formula  symmetry  functional  plasma frequency [eV]  rms Fermi velocity [×10⁵ m/s]  resistivity times mean free path [×10⁻¹⁶ Ω m²]  lowest plasma frequency [eV]  highest plasma frequency [eV]  resistivity times mean free path along best axis [×10⁻¹⁶ Ω m²]
NiPSe₄  C2/m  r²SCAN+rVV10  2.70  3.49  25.2  1.94  3.31  18.3